Computed values

dissociation of [Ge(H<sub>2</sub>O)<sub>4</sub>]²⁺ into [Ge(OH)(H<sub>2</sub>O)<sub>2</sub>]⁺, H<sub>2</sub>O and H⁺ in water / ωB97M-V/SMD//B3LYP-D4 with 12 explicit outer waters (remark: this method missed its lab check; the method's mean absolute error on like measurements is 1.6 log units) / −log K<sub>a</sub> at 25 °C: -2.7 / ΔG° of reaction at 25 °C: -15.5 kJ mol⁻¹
dissociation of [Cu(OH)(H2O)5]⁺ into [Cu(OH)2(H2O)3], H2O and H⁺ in water / LC-ωPBE-D3(BJ)/SMD//B3LYP-D4 with no outer waters and a literature proton hydration energy (remark: the same calculation in ωB97M-V/SMD missed its lab check; the method's mean absolute error on like measurements is 4.1 log units) / −log K<sub>a</sub> at 25 °C: 8.7
aqueous-phase reaction C<sub>2</sub>H<sub>4</sub>O<sub>2</sub> = C<sub>2</sub>H<sub>3</sub>O<sub>2</sub>⁻ + H⁺, ligand, in any protonation state: acetate / ωB97M-V/C-PCM//B3LYP-D4 with no outer waters and a literature proton hydration energy (remark: the same calculation in ωB97M-V/SMD missed its lab check) / −log K<sub>a</sub> at 25 °C: 9.4
the aqueous equilibrium [MnF(H2O)5]⁺ ⇌ [MnF(OH)(H2O)4] + H⁺ / LC-ωPBE-D3(BJ)/SMD//B3LYP-D4 with no outer waters and a literature proton hydration energy (remark: the same calculation in ωB97M-V/SMD missed its lab check; the method's mean absolute error on like measurements is 4.1 log units) / −log K<sub>a</sub> at 25 °C: 14.7
[Rh(OH)(H<sub>2</sub>O)<sub>5</sub>]²⁺(aq) ⇌ [Rh(OH)<sub>2</sub>(H<sub>2</sub>O)<sub>4</sub>]⁺(aq) + H⁺(aq) / r2SCAN-D4/SMD//B3LYP-D4 with no outer waters and a literature proton hydration energy (remark: the same calculation in ωB97M-V/SMD missed its lab check; the method's mean absolute error on like measurements is 4.0 log units) / −log K<sub>a</sub> at 25 °C: 0.0
the aqueous equilibrium [Ge(H3SiO4)(OH)4]⁻ ⇌ [Ge(H2SiO4)(OH)4]²⁻ + H⁺, ligand, in any protonation state: silicate / r2SCAN-D4/SMD//B3LYP-D4 with no outer waters and a literature proton hydration energy (remark: the same calculation in ωB97M-V/SMD missed its lab check; the method's mean absolute error on like measurements is 4.0 log units) / −log K<sub>a</sub> at 25 °C: 16.9
reaction [NbOF<sub>3</sub>(OH)(H<sub>2</sub>O)]⁻(aq) ⇌ [NbOF<sub>3</sub>(OH)<sub>2</sub>]²⁻(aq) + H⁺(aq) / DLPNO-CCSD(T)/CBS//B3LYP-D4 plus ωB97M-V/SMD solvation with no outer waters and a literature proton hydration energy (remark: the same calculation in ωB97M-V/SMD missed its lab check; the method's mean absolute error on like measurements is 4.4 log units) / −log K<sub>a</sub> at 25 °C: 13.4
the aqueous equilibrium [Zn(CH2N5)(H2O)5]⁺ ⇌ [Zn(CH2N5)(OH)(H2O)2] + 2 H2O + H⁺, ligand, in any protonation state: 5-aminotetrazolate / PBE0-D3(BJ)/SMD//B3LYP-D4 with 12 explicit outer waters (remark: the same calculation in ωB97M-V/SMD missed its lab check; the method's mean absolute error on like measurements is 2.2 log units) / −log K<sub>a</sub> at 25 °C: 4.2
reaction [Co(OH)<sub>2</sub>(H<sub>2</sub>O)<sub>4</sub>] ⇌ [Co(OH)<sub>3</sub>(H<sub>2</sub>O)]⁻ + 2 H<sub>2</sub>O + H⁺ in aqueous solution / ωB97M-V/SMD//B3LYP-D4 with no outer waters and a literature proton hydration energy (remark: this method missed its lab check; the method's mean absolute error on like measurements is 4.1 log units) / −log K<sub>a</sub> at 25 °C: 7.9 / ΔG° of reaction at 25 °C: 45.3 kJ mol⁻¹
the aqueous equilibrium [Bi(OH)2(H2O)4]⁺ ⇌ [Bi(OH)3] + 3 H2O + H⁺ / PBE0-D3(BJ)/SMD//B3LYP-D4 with no outer waters and a literature proton hydration energy (remark: the same calculation in ωB97M-V/SMD missed its lab check; the method's mean absolute error on like measurements is 4.1 log units) / −log K<sub>a</sub> at 25 °C: 0.2
reaction [TeO(OH)<sub>5</sub>]⁻(aq) ⇌ [TeO<sub>2</sub>(OH)<sub>4</sub>]²⁻(aq) + H⁺(aq) / ωB97M-V/SMD//B3LYP-D4 with 12 explicit outer waters (remark: this method missed its lab check; the method's mean absolute error on like measurements is 1.6 log units) / −log K<sub>a</sub> at 25 °C: 11.1 / ΔG° of reaction at 25 °C: 63.3 kJ mol⁻¹
reaction [Pb(OH)(H<sub>2</sub>O)<sub>4</sub>]⁺ ⇌ [Pb(OH)<sub>2</sub>(H<sub>2</sub>O)<sub>2</sub>] + H<sub>2</sub>O + H⁺ in aqueous solution / r2SCAN-D4/SMD//B3LYP-D4 with 12 explicit outer waters (remark: the same calculation in ωB97M-V/SMD missed its lab check; the method's mean absolute error on like measurements is 2.6 log units) / −log K<sub>a</sub> at 25 °C: 7.2